DFT results

[HSE06] Ba2Sr3Ga5Sn in P-6m2, As substituting for Sn, 1 in 4 (remark: doubtful): substitution energy E_sub = -0.63 eV
[mBEEF] Ca2PdCu4Ge3 in P-4m2, neutral Ca vacancy, 30-atom cell, from the pure elements (remark: doubtful: it includes the strain energy of another functional's geometry): formation energy E_f = 3.45 eV